rigid-ion Morse (force field) run on Ti₃SnO₈ [P2] finished: mixing enthalpy with respect to Pbcn TiO₂ and Pbcn SnO₂ = 1.451 meV per atom